Computed values

the reaction SiI2CH3* → CH3* + SiI2* on Si-terminated C49-TiSi2(021) (axes a < c < b)
functional: r²SCAN+rVV10//rev-vdW-DF2
remark: not checked against measurements; an adsorbate has partly split
ΔE of reaction with adsorbates at infinite separation: -0.33 eV

reaction of adsorbed Al(CH3)3 with adsorbed MoO2Cl2 to form adsorbed Al(CH3)3Cl and MoO2Cl on Mo(321)
functional: RPBE//rev-vdW-DF2
remark: this method puts whole depositions too far uphill
ΔE of reaction with adsorbates at infinite separation: 0.79 eV